Computed values

Within r2SCAN on HSE06 geometries, a complex of a sulfur substitutional on oxygen and a zirconium substitutional on hafnium (SO–ZrHf) in baddeleyite-type hafnium oxide (charge +1, spin 1/2, on the O site with 3 Hf at a mean 2.08 Å, about C1 symmetry, nucleus: O with 3 Hf at 2.16 to 2.27 Å and 1 Zr at 2.23 Å, 2.82 Å from the atom with the most spin) (remark: this charge is never the stable one) is found to have a quadrupole coupling eQVzz/h of ¹⁷O of -0.54 MHz and a net spin on the atom (in its Voronoi cell) of 0.054 electrons.
A calcium substitutional on aluminum (CaAl) in alpha-alumina (R-3c) (charge +2, spin 3/2, about C3 symmetry, nucleus: O with 3 Al at 1.87 to 1.95 Å, 1 O at 2.14 Å and 1 Ca at 2.16 Å, 2.14 Å from the atom with the most spin, mean of 3 alike) was studied in r2SCAN on HSE06 geometries (remark: the ground state is unsure), where its quadrupole coupling eQVzz/h of ¹⁷O equals -6.23 MHz and its net spin on the atom (in its Voronoi cell) equals 0.414 electrons.
A complex of a nitrogen substitutional on oxygen and an yttrium substitutional on hafnium (NO–YHf) in HfZrO4 (HZO) (Pc) (polar orthorhombic phase, Hf and Zr in alternate (001) planes, charge +3, spin 1/2, on the O site with 2 Hf and 1 Zr at a mean 2.11 Å, about C1 symmetry, nucleus: O with 2 Zr at 2.02 to 2.20 Å and 1 Hf at 2.13 Å, 3.25 Å from the atom with the most spin) was studied in r2SCAN on HSE06 geometries, where its quadrupole coupling eQVzz/h of ¹⁷O equals 1.42 MHz and its net spin on the atom (in its Voronoi cell) equals 0.010 electrons.
A platinum substitutional on zirconium (PtZr) in monoclinic zirconia (P21/c) (charge -1, spin 1/2, about C1 symmetry, nucleus: O with 1 Pt at 2.15 Å and 3 Zr at 2.16 to 2.39 Å, 2.15 Å from the atom with the most spin) was studied in r2SCAN on HSE06 geometries (remark: this charge is never the stable one), where its quadrupole coupling eQVzz/h of ¹⁷O equals -4.08 MHz and its net spin on the atom (in its Voronoi cell) equals 0.009 electrons.